{"compound": "Hf2TaS2Se4", "space_group": "P3m1", "method": "mBEEF", "electronic DOS in a window of about ±0.4 eV centered on the Fermi energy [states/eV per atom]": 0.262}
{"compound": "GaAlMn₂Ir₂Fe₂", "space_group": "P-4m2", "method": "DFT-LDA", "remark": "doubtful", "V/N [Å3/atom]": 12.0}
{"compound": "Rb2PBr5", "space_group": "I4mm", "system": "(100) surface, 19.3 Å film", "method": "GGA-PBEsol", "conduction band minimum below the vacuum level [eV]": 3.55}
{"compound": "In8P3AsSb4", "space_group": "Pm", "system": "neutral As-on-Sb antisite (site 1 of 4), 32-atom cell, from the pure elements", "method": "OFR2", "remark": "doubtful: it includes the strain energy of another functional's geometry", "energy of formation [eV]": -0.27}
{"compound": "AlCuV₂", "space_group": "P4/mmm", "system": "Ni_Cu, sublattice concentration 1/8", "method": "HSE", "electronic DOS in a window of about ±0.4 eV centered on the Fermi energy [states/eV per atom]": 0.651}
{"compound": "Pd₃Pt₃Ge₂Si", "space_group": "P-6", "system": "Ga_Si, 25% Ga-doped", "method": "HSE", "electronic DOS in a window of about ±0.4 eV centered on the Fermi energy [states/eV per atom]": 0.189}
{"compound": "yttrium indium oxide(100)", "space_group": "Pnma", "system": "11.6 Å thick", "method": "r²SCAN", "conduction band minimum below the vacuum level [eV]": 3.59}
{"compound": "MgZn3Ge2O8", "space_group": "R-3m", "method": "HSE", "remark": "doubtful: it includes the strain energy of another functional's geometry", "ΔEf [eV per atom]": -1.84}
{"compound": "MnIrCl6", "space_group": "C2", "system": "sheet, 2 layers", "method": "r2SCAN+rVV10", "average nearest-neighbor distance ⟨dNN⟩ [Å]": 2.338, "vertical distance between the top and bottom atoms [Å]": 8.590, "average interlayer spacing [Å]": 5.734}
{"compound": "NbPd5Zn", "space_group": "P4/mmm", "system": "neutral Zn vacancy, 28-atom cell, from the pure elements", "method": "GGA-PBEsol", "energy of formation [eV]": 2.63}
{"compound": "IrWHf₂O₈(010)", "space_group": "Cmm2", "system": "10.2 Å thick", "method": "HSE", "remark": "doubtful: it includes the strain energy of another functional's geometry", "surface energy σ [J m-2]": 0.70}
{"compound": "MAX-phase GaTi₂C", "system": "Se_C, sublattice concentration 1/8", "method": "vdW-DF3-opt2", "remark": "doubtful: it includes the strain energy of another functional's geometry", "energy of substitution [eV]": 2.00}
{"compound": "CoTaSi", "space_group": "F-43m", "system": "W_Ta, sublattice concentration 1/8", "method": "TM", "energy of substitution [eV]": 1.65}
{"compound": "Al₂InN₃", "space_group": "Imm2", "method": "optB86b-vdW", "remark": "doubtful: it includes the strain energy of another functional's geometry", "ΔEf [eV per atom]": -1.04}
{"compound": "PtTi₂", "system": "slab model of the (100) surface, ~8 Å thick, outermost Pt replaced by Ag", "method": "HSE", "E_vac − EF [eV]": 3.66}
{"compound": "NiRhYB₂C(100)", "space_group": "I-4m2", "system": "3.6 Å thick", "method": "GGA-PBEsol", "surface energy σ [J m-2]": 2.34}
{"compound": "Cu₂Ag", "space_group": "Cm", "system": "Fe_Cu (site 3 of 6), sublattice concentration 1/24", "method": "r²SCAN", "unit-cell parameter a [Å]": 3.953, "lattice parameter b [Å]": 3.952, "lattice parameter c [Å]": 15.64, "average distance from the impurity site to the 13 nearest atoms [Å]": 2.697, "per-atom volume change ΔV/V0 [%]": 0.390}
{"compound": "BiMgRb", "space_group": "P4/nmm", "system": "Sb_Bi, sublattice concentration 1/8", "method": "r²SCAN", "energy of substitution [eV]": -0.34}
{"compound": "Ta3W", "space_group": "R-3m", "method": "r²SCAN", "unit-cell parameter a [Å]": 9.215, "lattice parameter c [Å]": 2.835, "ρ_calc [g/cm^3]": 17.36, "average nearest-neighbor distance ⟨dNN⟩ [Å]": 2.823, "shortest nearest-neighbor distance [Å]": 2.823}
{"compound": "MoW₃Nb(010)", "space_group": "Fmm2", "system": "6.7 Å thick", "method": "GGA-PBEsol", "electronic DOS in a window of about ±0.2 eV centered on the Fermi energy [states/eV per atom]": 0.969}
{"compound": "InZn₂Hf₃", "space_group": "P4/mmm", "method": "r2SCAN+rVV10", "ΔEf [eV per atom]": -0.22}
{"compound": "K3NaP2O6F2", "space_group": "P-3m1", "system": "neutral Na-on-K antisite (20-fold site), 28-atom cell", "method": "r²SCAN", "average nearest-neighbor outward relaxation at the defect site [Å]": -0.038, "largest host-atom relaxation distance [Å]": 0.675}
{"compound": "ZnPt₂Rh(10-10)", "space_group": "R-3m", "system": "7.9 Å thick", "method": "r2SCAN+D3(BJ)", "E_vac − EF [eV]": 4.97}
{"compound": "CuPt(110)", "space_group": "Pmc2₁", "system": "11.4 Å thick", "method": "optPBE-vdW", "E_vac − EF [eV]": 5.24}